Calculated properties

* L12 UIr₃: r²SCAN (remark: the magnetic order is undecided) highest magnetic moment on any atom 0.79 Bohr magnetons, magnetic polarization J 0.09 T, modulus of the electron spin polarization P(E_F) 45 %, energy of the lowest non-ferromagnetic order relative to the ferromagnetic state 2 meV per magnetic atom
* AgTiF₆ [P-1]: HSE (remark: the magnetic order is undecided) highest magnetic moment on any atom 0.68 Bohr magnetons, magnetic polarization J 0.00 T
* GaCr₄Te₈ [F-43m]: r²SCAN highest magnetic moment on any atom 3.12 Bohr magnetons, magnetic polarization J 0.36 T, modulus of the electron spin polarization P(E_F) 65 %, energy of the lowest non-ferromagnetic order relative to the ferromagnetic state 9 meV per magnetic atom
* LaBi₃Ni₄O₁₂ [P1]: r2SCAN+U highest magnetic moment on any atom 1.66 Bohr magnetons, magnetic polarization J 0.00 T, energy of the lowest non-ferromagnetic order relative to the ferromagnetic state -66 meV per magnetic atom
* Sc₂AlTi₂N₃ [P6₃/mmc]: r²SCAN (remark: the magnetic order is undecided) highest magnetic moment on any atom 0.15 Bohr magnetons, magnetic polarization J 0.07 T, modulus of the electron spin polarization P(E_F) 20 %, energy of the lowest non-ferromagnetic order relative to the ferromagnetic state 3 meV per magnetic atom
* BaCo₂(PO₄)₂ [P-3]: r2SCAN+U highest magnetic moment on any atom 2.50 Bohr magnetons, magnetic polarization J 0.00 T, energy of the lowest non-ferromagnetic order relative to the ferromagnetic state -2 meV per magnetic atom
* CaCo₂Si₃ [I4/mmm]: r²SCAN (remark: the magnetic order is undecided) highest magnetic moment on any atom 0.12 Bohr magnetons, magnetic polarization J 0.02 T, modulus of the electron spin polarization P(E_F) 1 %, energy of the lowest non-ferromagnetic order relative to the ferromagnetic state 0.0 meV per magnetic atom
* Y₅Mo₂O₁₂ [C2/m]: r²SCAN (remark: the magnetic order is undecided) highest magnetic moment on any atom 0.20 Bohr magnetons, magnetic polarization J 0.05 T, energy of the lowest non-ferromagnetic order relative to the ferromagnetic state 0.0 meV per magnetic atom
* Ti₄ZnIn₃ [P4/mmm]: r²SCAN highest magnetic moment on any atom 1.03 Bohr magnetons, magnetic polarization J 0.00 T, modulus of the electron spin polarization P(E_F) 0.00 %, energy of the lowest non-ferromagnetic order relative to the ferromagnetic state -29 meV per magnetic atom
* Sc₄Sb₃ [I-43d]: r2SCAN+rVV10 highest magnetic moment on any atom 0.47 Bohr magnetons, magnetic polarization J 0.21 T, modulus of the electron spin polarization P(E_F) 20 %, energy of the lowest non-ferromagnetic order relative to the ferromagnetic state 21 meV per magnetic atom
* Ti₄NbCo₅ [P4/mmm]: r²SCAN highest magnetic moment on any atom 1.57 Bohr magnetons, magnetic polarization J 0.47 T, modulus of the electron spin polarization P(E_F) 63 %, energy of the lowest non-ferromagnetic order relative to the ferromagnetic state 13 meV per magnetic atom
* FeCrTeO₆ [P-42₁m]: r²SCAN highest magnetic moment on any atom 3.89 Bohr magnetons, magnetic polarization J 0.00 T, energy of the lowest non-ferromagnetic order relative to the ferromagnetic state -83 meV per magnetic atom